DFT-HSE06 run on Sr2MgTeO6 in C2/m, monoclinic, substitutional N on the O site, site 8j at 0.02 0.26 0.28 finished: ε(1+/0) − Ev = 1.25 eV, Ec − ε(1+/0) = 3.33 eV, ε(0/1-) − Ev = 2.26 eV, Ec − ε(0/1-) = 2.32 eV